{"compound": "orthorhombic HfSi", "space_group": "Cmmm, orthorhombic", "system": "in the TiSi lattice", "method": "DFT (PBE)", "DOS near E_F (about ±0.2 eV) [states/eV per atom]": 0.317, "average v_F [10⁵ m/s]": 6.992}
{"compound": "AlCl3", "system": "sheet, +3% biaxial strain in its plane", "method": "DFT (r2SCAN)", "lowest zone-center optical phonon frequency (negative if imaginary) [1/cm]": 101.2}
{"compound": "GaAs", "space_group": "P63mc", "system": "on the lattice of InAs", "method": "PW91", "remark": "doubtful", "C44 [GPa]": 23.94, "Poisson's ratio ν_H in the Hill approximation": -0.007, "polycrystalline longitudinal elastic wave velocity v_l [km s⁻¹]": 3.560, "v_t (polycrystal) [km s⁻¹]": 2.526, "elastic-constant Debye temperature T_D [K]": 263.5, "experiment": "unstrained GaAs (F-43m): Poisson's ratio 0.24, longitudinal speed of sound 5.15 km/s (acoustic velocity for backward Brillouin scattering), transverse speed of sound 3.35 km/s (300 K); unstrained GaAs (cubic, F-43m): Debye temperature 344 K"}
{"compound": "trigonal GaAlP2", "space_group": "P3m1, trigonal", "method": "DFT (r2SCAN)", "formation energy from the elements [eV atom⁻¹]": -0.62}
{"compound": "PdPt2NiSi4", "space_group": "Pm", "method": "LAK", "DOS near E_F (about ±0.2 eV) [states/eV per atom]": 0.256}
{"compound": "alpha-MoSi2", "space_group": "I4/mmm, tetragonal", "system": "under 12 GPa", "method": "DFT (LDA)", "lowest zone-center optical phonon frequency (negative if imaginary) [1/cm]": 307.2}
{"compound": "Pb2SnI6", "space_group": "P3m1", "system": "+4.5% biaxial strain in the (0001) plane", "method": "MS2", "CBM effective mass [m_e]": 0.46}
{"compound": "rhombohedral AsI3", "space_group": "R-3, rhombohedral", "system": "[1-100] axis strained by +1.6%, remaining dimensions unchanged", "method": "rev-vdW-DF2", "total energy per atom referenced to zero strain [meV/atom]": 0.907, "axial stress under uniaxial loading (tensile positive) [GPa]": 0.534}